First-principles data

an isolated Ir atom on suspended defect-free single-layer 2H-MoS$_{2}$, strained 4% biaxially in tension was studied in RPBE on r2SCAN+rVV10 geometries (remark: the same calculation in r2SCAN+rVV10 missed its lab check), where its binding energy (at its deepest site, against the free atom, positive if bound) equals 2.82 eV and its energy relative to the free atom (at the transition state for passing through) equals -1.51 eV. one Na atom on free-standing monolayer 1H-MoS2 with one S vacancy in the upper face, at 4% biaxial tension was studied in HSE06+rVV10 on r2SCAN+rVV10 geometries (remark: the same calculation in r2SCAN+rVV10 missed its lab check), where its binding energy (at its deepest site, against the free atom, positive if bound) equals 2.95 eV, its energy relative to the free atom (at the transition state for passing through) equals 1.23 eV, its energy relative to an adatom on the pristine sheet (at its deepest site) equals -0.76 eV and its energy relative to an adatom on the pristine sheet (at the transition state for passing through) equals 3.41 eV. one Cl atom on free-standing monolayer h-BN with a divacancy was studied in r2SCAN+rVV10 (remark: barely checked against measurements), where its binding energy (at its deepest site, against the free atom, positive if bound) equals 4.53 eV, its energy relative to ½ Cl2 (at its deepest site) equals -3.24 eV and its energy relative to an adatom on the pristine sheet (at its deepest site) equals -3.89 eV. The H-N pair (interstitial H and interstitial N) in Al (Fm-3m) (108-site supercell, 3.36 Å apart, sharing no host neighbours, H beside 4 Al, N beside 4 Al) was studied in RPBE on rescaled r2SCAN geometries (remark: not checked against measurements; takes r2SCAN's k-mesh correction, which is too large for this functional), where its binding energy (positive if they attract) equals 0.023 eV.